With rev-vdW-DF2, we obtain for the AlNb2Ta(110) surface in P4/mmm (9.5 Å slab) (remark: doubtful: it includes the strain energy of another functional's geometry) a surface formation energy of 2.3 J m-2.